Within r²SCAN, Mg2CdS3 (space group Fdd2) is found to have a ΔHf of -1.37 eV/atom.
Within r²SCAN, Zr4In2N (space group I41/amd) is found to have a ΔHf of -0.83 eV/atom.
Within HSE, ordered Mg₀.₇₅Cd₀.₂₅S (space group No. 215) is found to have a ΔHf of -1.37 eV/atom.
CsTe4 (space group P21/c) was studied in HSEsol, where its ΔHf equals -0.45 eV/atom.
Within r²SCAN, Y₂O₂(O₂) (space group No. 12) is found to have a ΔHf of -3.24 eV/atom.
Within r²SCAN, A15 Mo₃Os is found to have a ΔHf of 0.01 eV/atom.
Within r²SCAN, AlV3O9 (space group C2/c) is found to have a ΔHf of -2.65 eV/atom.
Within r2SCAN+rVV10, Tl6Te3S (space group C2/m) is found to have a ΔHf of -0.30 eV/atom.
Ag₂HgGeTe₂S₂ (space group No. 5) was studied in r²SCAN, where its ΔHf equals -0.18 eV/atom.
In experiments on HgO (Pnma), the formation enthalpy is -21.62 kcal/mol (yellow form). HgO (space group No. 221) was studied in r²SCAN, where its ΔHf equals 0.08 eV/atom.
AgInSeS (space group No. 24) was studied in r²SCAN, where its ΔHf equals -0.55 eV/atom.
Within GGA-PBEsol, Ag₆Zn₇ (space group No. 139) is found to have a ΔHf of -0.06 eV/atom.
Y₃AlO (space group No. 221) was studied in r²SCAN, where its ΔHf equals -1.48 eV/atom.
CaLaGe₃ (space group No. 63) was studied in r²SCAN, where its ΔHf equals -0.72 eV/atom.
NiIrP (space group No. 216) was studied in r²SCAN, where its ΔHf equals -0.51 eV/atom.
Within r²SCAN, RhGeS (space group No. 14) is found to have a ΔHf of -0.57 eV/atom.
When PbClF (P4/nmm) is measured, the formation enthalpy is -534.7 kJ/mol (298 K). matlockite PbClF was studied in r²SCAN, where its ΔHf equals -2.04 eV/atom.
LaCu2In (space group Fm-3m) was studied in r²SCAN, where its ΔHf equals -0.29 eV/atom.
TiVC₂ (space group No. 166) was studied in r²SCAN, where its ΔHf equals -0.77 eV/atom.
ScIn3S6 (space group R3) was studied in r2SCAN+rVV10, where its ΔHf equals -1.10 eV/atom.
Within HSE, NaBe₄P₃ (space group No. 166) is found to have a ΔHf of -0.41 eV/atom.
Within r²SCAN, TbDy₂Pd (space group No. 62) is found to have a ΔHf of -0.51 eV/atom.
Within r2SCAN+rVV10, Ca₃Pt₂Bi₃ (space group No. 63) is found to have a ΔHf of -0.84 eV/atom.
As measured, VO2 (alpha, monoclinic, P21/c) has a formation enthalpy of -717.6 kJ/mol (298 K). VO₂(B) (space group No. 12) was studied in r²SCAN, where its ΔHf equals -2.65 eV/atom.
Mg₄SiS₆ (space group No. 9) was studied in HSE, where its ΔHf equals -1.34 eV/atom.
Within r²SCAN, ScAs₅O₁₄ (space group No. 14) (spin-restricted) is found to have a ΔHf of -1.50 eV/atom.
InSiSe3 (space group P-31m) was studied in r2SCAN+rVV10, where its ΔHf equals -0.62 eV/atom.
In₃AsSe₂S (space group No. 8) was studied in r2SCAN+rVV10, where its ΔHf equals -0.57 eV/atom.
Y2GeI2 (space group R-3m) was studied in HSE06+D3, where its ΔHf equals -1.45 eV/atom.
Within GGA-PBEsol, Ti₃Zn₂Ga (space group No. 65) is found to have a ΔHf of -0.33 eV/atom.
LaCu4GeP2 (space group P4/nmm) was studied in r2SCAN+rVV10, where its ΔHf equals -0.49 eV/atom.
WSbAsO₆ (space group No. 38) was studied in HSE, where its ΔHf equals -1.61 eV/atom.